Calculated properties

Calculations on a N monovacancy neighboring substitutional Zn on the Al site in wurtzite AlN (P6₃mc) (charge +1, spin 1/2, about Cs symmetry, nucleus: N with 4 Al at 1.84 to 1.92 Å, 1.84 Å from the atom with the most spin, mean of 2 alike) with r2SCAN on HSE06 geometries (remark: in a test radical the isotropic part was over 25% off the all-electron value) yield a ¹⁴N Fermi contact hyperfine constant of 5.82 MHz and a ¹⁴N dipolar HFCC A_dip (A∥ = A_iso + 2A_dip) of 1.39 MHz.

With HSE06, we obtain for a N-on-B antisite defect neighboring substitutional Al on the B site in h-BN (at the measured lattice, charge -1, spin 1/2, about C1 symmetry, nucleus: N with 2 B at 1.41 Å and 1 Al at 1.80 Å, 3.4 Å from the atom with the most spin) (remark: this charge is never the stable one; a lower, rearranged state exists) a ¹⁴N Fermi contact hyperfine constant of 11.3 MHz, a ¹⁴N dipolar HFCC A_dip (A∥ = A_iso + 2A_dip) of 2.58 MHz, a ¹⁴N NQCC of -2.57 MHz, an EFG asymmetry (V_xx − V_yy)/V_zz of 0.14, a Voronoi spin population of the atom of 0.049 electrons and a s contribution to the site's PAW-sphere spin magnetisation of 0.004 electrons.

With r2SCAN on HSE06 geometries, we obtain for Zn on Ga's site next to Zn on Ga's site in wurtzite GaN (P63mc) (charge 0, spin 1, about Cs symmetry, nucleus: N with 3 Ga at 1.92 to 1.94 Å and 1 Zn at 2.02 Å, 3.21 Å from the atom with the most spin, mean of 2 alike) (remark: probably depends on the cell's size; in a test radical the isotropic part was over 25% off the all-electron value) a ¹⁴N Fermi contact hyperfine constant of 6.01 MHz and a ¹⁴N dipolar HFCC A_dip (A∥ = A_iso + 2A_dip) of 2.82 MHz.